First-principles data

Formula & Symmetry & Case & Method & Remark & Result \\
\hline
Mn6RuPtN2 & P4/mmm & biaxial ε∥ = -0.75%, (001) plane & PBEsol & doubtful & density of states within about 0.2 eV of the Fermi energy 1.015 states/eV per atom; degree of spin polarisation around EF 22.80 %; maximum spin magnetic moment on a single atom 3.064 μB; strain-induced change in total energy 1.645 meV/atom; mean in-plane stress (negative in compression) -1.856 GPa \\
IrAu3N & Pm-3m & - & r2SCAN & - & density of states within about 0.2 eV of the Fermi energy 0.640 states/eV per atom \\
θ-TaN & - & - & revPBE & - & density of states within about 0.2 eV of the Fermi energy 0.033 states/eV per atom \\
Ni2InSn & Fm-3m & - & PW91 & - & density of states within about 0.2 eV of the Fermi energy 0.306 states/eV per atom; mean magnitude of the group velocity on the Fermi surface 8.491 10⁵ m/s \\
CeTi2Ga2Sb & P4mm & external pressure of 2 GPa & LDA & - & density of states within about 0.2 eV of the Fermi energy 1.859 states/eV per atom; degree of spin polarisation around EF 46.80 %; maximum spin magnetic moment on a single atom 0.588 μB \\
AgPb3 & Pm-3m & - & PBE & - & density of states within about 0.2 eV of the Fermi energy 0.583 states/eV per atom; VRH shear modulus G 9.81 GPa; aggregate Young's modulus Y (VRH) 27.43 GPa; elastic stiffness constant C11 52.47 GPa; elastic stiffness constant C12 40.62 GPa; elastic stiffness constant C44 13.76 GPa \\
Na2Nb2O3Te3 & R3m & - & PW91 & doubtful & density of states within about 0.2 eV of the Fermi energy 0.369 states/eV per atom \\
ZrPtS2Se2 & P3m1 & - & LDA & - & density of states within about 0.2 eV of the Fermi energy 0.159 states/eV per atom \\
Ge-IV & - & +3% equibiaxial strain in (110), other strain components zero & r2SCAN & - & density of states within about 0.2 eV of the Fermi energy 0.136 states/eV per atom; strain-induced change in total energy 17.17 meV/atom; mean in-plane stress (negative in compression) 4.350 GPa \\
AuInB2C2 & P-3m1 & external pressure of 3 GPa & PBE & - & density of states within about 0.2 eV of the Fermi energy 0.198 states/eV per atom \\
AuInSn & Cm & - & PBE+D3(BJ)+SOC & - & density of states within about 0.2 eV of the Fermi energy 0.416 states/eV per atom \\
Co2Pd2SiGe & P3m1 & - & LDA (VWN) & - & density of states within about 0.2 eV of the Fermi energy 0.642 states/eV per atom \\
Sr2CuBiO6 & Fm-3m & - & PBE & - & density of states within about 0.2 eV of the Fermi energy 0.257 states/eV per atom \\
Ag5CuSn2 & Pm & - & PBE+D3(BJ) & - & density of states within about 0.2 eV of the Fermi energy 0.257 states/eV per atom \\
TlGaSb2 & P4/mmm & - & r2SCAN+rVV10 & - & density of states within about 0.2 eV of the Fermi energy 0.459 states/eV per atom \\
Cd2AsCl & P-6m2 & - & PBEsol & - & density of states within about 0.2 eV of the Fermi energy 0.306 states/eV per atom; mean magnitude of the group velocity on the Fermi surface 4.180 10⁵ m/s \\